Li2 Pt1 Sb1 (F-43m) / r2SCAN+rVV10 / E_form -0.71 eV per atom
Cl4 Dy6 H8 O3 (P3m1) / r2SCAN+rVV10 / smallest separation ΔE_min to the next band for near-edge hole states 0.12 eV / mh* along the lightest direction 0.24 m0 / energy separation between the VBM and the opposite-spin valence band edge 0.00 eV / energy separation between the highest and second-highest valence bands at the VBM k-point 0.12 eV